Computed values

Crystal; Symmetry; System; Method; Calculated band gap [eV]; expt.
SrC2; P42/mnm; -; DFT-LDA; 1.65; -
Ga2Y3N5; #160; -; HSE06 hybrid DFT; 2.07; -
B19 WIr; #51; -2.25% biaxial strain in the (010) plane; HSE06 hybrid DFT; 0.00; -
Sc2InAl3Sb6; #6; -; HSE06 hybrid DFT; 0.00; -
Cu10SnGe; C2/m; -; HSE06 hybrid DFT; 0.00; -
rhombohedral ZnIn2S4; #160; +0.5% biaxial strain in the (0001) plane; HSE06+D3; 1.25; unstrained ZnIn2S4 (R3m): band gap 2.86 eV (300 K, direct, allowed, optical)
InAlO3; #160; +1.5% uniaxial strain along [11-20]; DD-PBE0; 4.53; -
Rb2Ca2AsSb; #99; -; M06; 2.58; -